DFT results

* surface step cod* + O* → cyclo[CCH₂CH₂CHCHCH₂CH₂CH]* + OH* on Ir(100), cod: 1,5-cyclooctadiene: RPBE//rev-vdW-DF2 E_TS − E_IS, with the reactants adsorbed separately as the initial state 0.86 eV